First-principles data

MACE-MPA-0 (machine-learned potential) predicts that rhombohedral BeZnSeTe [R3m] (ε_[0001] = +2%, uniaxial) has an energy relative to the unstrained structure of 3.207 meV/atom and a uniaxial tensile stress (negative in compression) of 2.193 GPa. DFT-LDA predicts that rhombohedral NaInO2 (sodium indate) [R-3m] (+1% strain along [0001], no Poisson relaxation) has an energy relative to the unstrained structure of 0.594 meV/atom and a uniaxial tensile stress (negative in compression) of 1.574 GPa. Tersoff (force field) predicts that GeSi3 [P-4m2] (+4.5% shear strain between [110] and [001]) has an energy relative to the unstrained structure of 8.998 meV/atom and a shear stress σ_s of 3.108 GPa. PET-OMat-S (machine-learned potential) gives α-Sn [Fd-3m] (-1% uniaxial strain along [111]) an energy relative to the unstrained structure of 0.679 meV/atom and a uniaxial tensile stress (negative in compression) of -0.600 GPa. Tersoff (force field) gives tetragonal Ge2Si [I4_1/amd] (+3% (001) biaxial strain, out-of-plane dimension fixed) an energy relative to the unstrained structure of 22.18 meV/atom and an average of the two in-plane principal stresses (tension taken as positive) of 5.113 GPa. PET-OMat-S (machine-learned potential) predicts that wurtzite CdS [P63mc] (+1% biaxial strain in the (0001) plane) has an energy relative to the unstrained structure of 1.450 meV/atom and an average of the two in-plane principal stresses (tension taken as positive) of 0.877 GPa. GFN1-xTB (tight binding) gives cubic boron arsenide (+3.6% strain along [111], no Poisson relaxation) an energy relative to the unstrained structure of 17.74 meV/atom and a uniaxial tensile stress (negative in compression) of 11.63 GPa. MEAM (force field) gives wurtzite AlN [P63mc] (-2.25% uniaxial strain along [11-20]) an energy relative to the unstrained structure of 3.444 meV/atom and a uniaxial tensile stress (negative in compression) of -4.910 GPa.